DFT results

Pd2Ir3La in P6/mmm, no. 191 / r2SCAN meta-GGA / principal component of the electric field gradient at the iridium site -12.0 ×10²¹ V/m² / EFG asymmetry parameter η at the Ir site 0.08
IrCeSb in Pnma, no. 62 / r2SCAN meta-GGA / principal component of the electric field gradient at the iridium site 12.4 ×10²¹ V/m² / EFG asymmetry parameter η at the Ir site 0.53 / modulus of the iridium nuclear quadrupole coupling e²Qq/h 245 MHz / highest ν_NQR(Ir) 128 MHz / EFG asymmetry parameter η at the Sb site 0.05
Hf3NiPt2Zn3 in P-62m / r2SCAN meta-GGA / principal component of the electric field gradient at the hafnium site 10.7 ×10²¹ V/m² / EFG asymmetry parameter η at the Hf site 0.84 / modulus of the hafnium nuclear quadrupole coupling e²Qq/h 871 MHz / highest ν_NQR(Hf) 172 MHz
Ni6TiZr5 in C2/m, no. 12 / r2SCAN meta-GGA / principal component of the electric field gradient at the titanium site -0.75 ×10²¹ V/m² / EFG asymmetry parameter η at the Ti site 0.67 / modulus of the titanium nuclear quadrupole coupling e²Qq/h 4.46 MHz / highest ν_NQR(Ti) 0.910 MHz
HgCu2NaF8 in I422, no. 97 / r2SCAN meta-GGA / principal component of the electric field gradient at the mercury site 4.05 ×10²¹ V/m² / EFG asymmetry parameter η at the Hg site 0.00 / modulus of the mercury nuclear quadrupole coupling e²Qq/h 37.9 MHz / highest ν_NQR(Hg) 19.0 MHz
AuIr4Nb5 in P4/mmm, no. 123 / r2SCAN meta-GGA / principal component of the electric field gradient at the gold site -20.0 ×10²¹ V/m² / EFG asymmetry parameter η at the Au site 0.00 / modulus of the gold nuclear quadrupole coupling e²Qq/h 264 MHz / highest ν_NQR(Au) 132 MHz
AuPtSr2P2 in P-6m2, no. 187 / r2SCAN meta-GGA / principal component of the electric field gradient at the gold site 49.6 ×10²¹ V/m² / EFG asymmetry parameter η at the Au site 0.00
InAuPt2 in I4/mmm, no. 139 / r2SCAN meta-GGA / principal component of the electric field gradient at the platinum site 12.7 ×10²¹ V/m² / EFG asymmetry parameter η at the Pt site 0.00 / principal component of the electric field gradient at the gold site -11.8 ×10²¹ V/m² / EFG asymmetry parameter η at the Au site 0.00 / modulus of the gold nuclear quadrupole coupling e²Qq/h 156 MHz / highest ν_NQR(Au) 77.8 MHz
Al3PdIr2Sc3 in P-62m, no. 189 / r2SCAN meta-GGA / principal component of the electric field gradient at the iridium site 26.4 ×10²¹ V/m² / EFG asymmetry parameter η at the Ir site 0.00
Ba2Ir2Ga in C2/c / r2SCAN meta-GGA / principal component of the electric field gradient at the iridium site -23.3 ×10²¹ V/m² / EFG asymmetry parameter η at the Ir site 0.54
HfHg3O2F6 in R-3m, no. 166 / r2SCAN+rVV10 / principal component of the electric field gradient at the mercury site -46.0 ×10²¹ V/m² / EFG asymmetry parameter η at the Hg site 0.13 / modulus of the mercury nuclear quadrupole coupling e²Qq/h 430 MHz / highest ν_NQR(Hg) 216 MHz / principal component of the electric field gradient at the hafnium site -3.26 ×10²¹ V/m²
AuAgPt in C2/m, no. 12 / r2SCAN meta-GGA / principal component of the electric field gradient at the platinum site -1.91 ×10²¹ V/m² / EFG asymmetry parameter η at the Pt site 0.35 / principal component of the electric field gradient at the gold site -6.60 ×10²¹ V/m² / EFG asymmetry parameter η at the Au site 0.38
AuAg4La5 in P4/mmm, no. 123 / r2SCAN meta-GGA / principal component of the electric field gradient at the gold site -3.13 ×10²¹ V/m² / EFG asymmetry parameter η at the Au site 0.00 / modulus of the gold nuclear quadrupole coupling e²Qq/h 41.3 MHz / highest ν_NQR(Au) 20.7 MHz
Ca3Ir4Ga4 in I-43m / r2SCAN meta-GGA / principal component of the electric field gradient at the iridium site -16.7 ×10²¹ V/m² / EFG asymmetry parameter η at the Ir site 0.00
Ti6AuSb2 in P-62m / r2SCAN meta-GGA / principal component of the electric field gradient at the gold site 15.7 ×10²¹ V/m² / EFG asymmetry parameter η at the Au site 0.00 / modulus of the gold nuclear quadrupole coupling e²Qq/h 208 MHz / highest ν_NQR(Au) 104 MHz
MgGeIrO6 in P-31c / r2SCAN meta-GGA / principal component of the electric field gradient at the iridium site 6.84 ×10²¹ V/m² / EFG asymmetry parameter η at the Ir site 0.07 / modulus of the iridium nuclear quadrupole coupling e²Qq/h 135 MHz / highest ν_NQR(Ir) 67.5 MHz
Bi2PtSr in Cmcm, no. 63 / r2SCAN+rVV10 / principal component of the electric field gradient at the platinum site 5.08 ×10²¹ V/m² / EFG asymmetry parameter η at the Pt site 0.62
PtPd14Ni in Amm2, no. 38 / r2SCAN meta-GGA / principal component of the electric field gradient at the nickel site -1.17 ×10²¹ V/m² / EFG asymmetry parameter η at the Ni site 0.75 / modulus of the nickel nuclear quadrupole coupling e²Qq/h 4.56 MHz / highest ν_NQR(Ni) 2.49 MHz / principal component of the electric field gradient at the platinum site 1.74 ×10²¹ V/m² / EFG asymmetry parameter η at the Pt site 0.77
Np3HgK2O12 in C2/m, no. 12 / r2SCAN meta-GGA / principal component of the electric field gradient at the mercury site -60.6 ×10²¹ V/m² / EFG asymmetry parameter η at the Hg site 0.08
Al2AuMg3Y3 in P-62m, no. 189 / r2SCAN meta-GGA / principal component of the electric field gradient at the gold site 2.42 ×10²¹ V/m² / EFG asymmetry parameter η at the Au site 0.00 / modulus of the gold nuclear quadrupole coupling e²Qq/h 32.0 MHz / highest ν_NQR(Au) 16.0 MHz
Hg2TlKCl8 in P-1, no. 2 / r2SCAN+rVV10 / principal component of the electric field gradient at the mercury site -47.4 ×10²¹ V/m² / EFG asymmetry parameter η at the Hg site 0.32 / modulus of the mercury nuclear quadrupole coupling e²Qq/h 444 MHz / highest ν_NQR(Hg) 226 MHz
AuIrY2C in P4/mmm, no. 123 / r2SCAN meta-GGA / principal component of the electric field gradient at the iridium site -68.2 ×10²¹ V/m² / EFG asymmetry parameter η at the Ir site 0.00 / modulus of the iridium nuclear quadrupole coupling e²Qq/h 1346 MHz / highest ν_NQR(Ir) 673 MHz
AgYbFr2F6 in Fm-3m, no. 225 / r2SCAN meta-GGA / principal component of the electric field gradient at the francium site 1.01 ×10²¹ V/m² / EFG asymmetry parameter η at the Fr site 0.95 / principal component of the electric field gradient at the silver site -0.20 ×10²¹ V/m² / EFG asymmetry parameter η at the Ag site 0.59 / principal component of the electric field gradient at the fluorine site 3.77 ×10²¹ V/m² / EFG asymmetry parameter η at the F site 0.05
SnPd2IrSc4 in R-3m, no. 166 / r2SCAN meta-GGA / principal component of the electric field gradient at the iridium site 7.73 ×10²¹ V/m² / EFG asymmetry parameter η at the Ir site 0.00 / modulus of the iridium nuclear quadrupole coupling e²Qq/h 152 MHz / highest ν_NQR(Ir) 76.2 MHz